monoclinic HfO2 in P21/c, Si on Hf's site next to interstitial N, charge +2, spin 1/2, about C1 symmetry, nucleus: N with 2 O at 1.30 to 1.32 Å and 1 Si at 1.78 Å, part of the defect and with the most spin by r²SCAN on HSE06 geometries (remark: in a test radical the isotropic part was over 25% off the all-electron value) → isotropic ¹⁴N hfcc 52.3 MHz, dipolar hyperfine coupling T of ¹⁴N (A∥ = A_iso + 2T) 37.2 MHz
the reaction Ni(tmeda)Cl2* + Al(C2H5)2* → Ni(tmeda)Cl* + Al(C2H5)2Cl* on Al-terminated NiAl(100), tmeda: tetramethylethylenediamine by harmonic transition-state theory on RPBE//rev-vdW-DF2 (remark: further bonds break past the saddle) → log10(kf/s⁻¹) at 200 °C, per site at unit coverages 6.5, log10(kf/s⁻¹) at 300 °C, per site at unit coverages 7.4, log10(kf/s⁻¹) at 400 °C, per site at unit coverages 8.1, base-10 logarithm of the per-site reverse rate constant in s⁻¹ at 300 °C and unit coverages 7.1
glassy InGaZnO4, one Kr atom, single-cell bottleneck, center-to-nearest-atom distance 1.64 Å in the pristine glass, closest approach 2.60 Å between Kr and Zn, evaluated at the transition state by r²SCAN+rVV10 (remark: a learned potential made the glass; bonds of the glass change; the gas only turns or shifts at the saddle; one of the path's saddles is unconfirmed, so the barrier may be too low; a lower path may be missing) → highest harmonic frequency of the guest (host atoms fixed) 200 cm⁻¹, 2nd highest harmonic frequency of the guest (host atoms fixed) 160 cm⁻¹
low-cristobalite SiO2(101) with 4.9 F per nm², ligand transfer F* + HCOOH → HCOO* + HF, which hands HCOO to a top Si atom (originally bonded to 3 O and 1 F), cell area 1.63 nm² by transition-state theory on rev-vdW-DF2//r²SCAN+rVV10 (remark: r2SCAN+rVV10 missed its lab check on barriers; the products lie above the transition state) → lg(r/s⁻¹) per free surface site at 150 °C, starting from the gas at a pressure of 1 Torr -4.6, lg(r/s⁻¹) per free surface site at 250 °C, starting from the gas at a pressure of 1 Torr -3.6, lg(r/s⁻¹) per free surface site at 350 °C, starting from the gas at a pressure of 1 Torr -2.9, log10 k (k in s⁻¹) at 150 °C, starting from the adsorbed state 2.6, log10 k (k in s⁻¹) at 250 °C, starting from the adsorbed state 4.2, log10 k (k in s⁻¹) at 350 °C, starting from the adsorbed state 5.3
an extra Sb atom in amorphous Ru70Ta30, relaxed from the largest voids, mean over sites by r2SCAN (remark: this method missed its lab check; a learned potential made the glass; other atoms move most in some hops; single hops understate the barrier to diffusion) → activation energy of the lowest-barrier elementary jump 1.59 eV
Ru(CO)4* → Ru(CO)3* + CO* on Al-terminated RuAl(100) with 7.4 CO nm⁻² preadsorbed, A = 1.07 nm² by harmonic transition-state theory on optB88-vdW//rev-vdW-DF2 (remark: the same calculation in rev-vdW-DF2 missed its lab check on clean surfaces' barriers; an adsorbed state may be short-lived; may be too fast, as any rise to the separated fragments isn't counted) → log₁₀ of the forward rate constant kf (s⁻¹) at 200 °C 11.4, log₁₀ of the forward rate constant kf (s⁻¹) at 300 °C 11.7, log₁₀ of the forward rate constant kf (s⁻¹) at 400 °C 11.8
(111) Ga2O3 surface in C2/m, No. 12, β-gallia-type structure, axes b < c < a, β = 104°, 17.9 Å slab, relaxed in the 1×1 cell, cut between atomic planes 1.16 Å apart, with O outermost on both sides, on one of the slab's two faces, for the outermost O atom by r2SCAN (remark: a lower structure may be missing) → minimum O–Ga separation (smallest of its 2 different values) 1.796 Å, d_min(O–Ga), higher of 2 distinct values 1.806 Å
InP in F-43m, interstitial H at the coherent twin boundary on (111), a rotation twin, charge +1, relative to its lowest site in the bulk on the polar fault's lower-energy side by PBEsol on rescaled r²SCAN geometries (VASP) (remark: not checked against measurements; a relaxation didn't converge; uncertain by about 0.005 eV from the potential step across the fault) → defect site energy at a distance of 0.2 Å from the central plane of the fault in the cation-face direction (coordination: 1 P) -0.017 eV, defect site energy at a distance of 3.6 Å from the central plane of the fault in the cation-face direction (coordination: 1 P) -0.033 eV
bare amorphous Al2O3, surface Al atom (bonded to 4 O, and to Cl of the adsorbate; 1.0 Å below the adsorbate-free surface's top heavy atom) beside intact adsorbed ZrCl4, coverage 0.90 per nm² by r²SCAN ΔSCF on r²SCAN+rVV10 geometries (remark: its lab check passed, but had no case like this; one small patch, and a learned potential made the glass; at best metastable, as a reacted form is lower) → Al 2p3/2 BE shift from the substrate signal 0.53 eV, ΔBE_initial(Al 2p3/2) vs. substrate peak 0.62 eV, final-state contribution to the Al 2p3/2 core-level shift relative to the substrate peak -0.09 eV
antipolar orthorhombic (Pbca) ZrO2 with In on 6.25% of the cation sites and compensating vacancies on 1.56% of the O sites, clamped to the polar phase's (001) plane at 0% biaxial strain, in its own lowest orientation, one quasi-random Zr30In2O63 cell by r2SCAN (remark: not checked against measurements) → ΔE relative to the polar Pca2_1 film -5.7 meV per formula unit
Si, C interstitial defect (C_i), total spin moment of 0 μB in the 0 charge state and 1 μB in the -1 charge state by r2SCAN (remark: such values missed their lab check) → E_rel (q = 0, from the q = -1 geometry) 0.15 eV, SHR in charge state 0, from the geometry of charge state -1 6.7, effective phonon energy ħΩ in charge state 0, along the 0/-1 configuration coordinate 22 meV, E_rel (q = -1, from the q = 0 geometry) 0.05 eV, SHR in charge state -1, from the geometry of charge state 0 2.9, effective phonon energy ħΩ in charge state -1, along the 0/-1 configuration coordinate 19 meV
zircon-type ZrSiO4, vacancy-F pair (V_O–F_O), charge +1, atom: Si with 2 O at 1.64 to 1.65 Å and 1 F at 1.78 Å, 1.3 Å from the defect by r²SCAN ΔSCF (remark: such values missed their lab check; the frozen core may make Si's shifts 10 to 20% too large) → EB(Si 2p) − EB(Si 2p, perfect crystal) -0.12 eV, initial-state component of the silicon 2p XPS chemical shift, referenced to the defect-free host 0.42 eV, screening contribution to the Si 2p binding-energy shift with respect to the pristine crystal -0.54 eV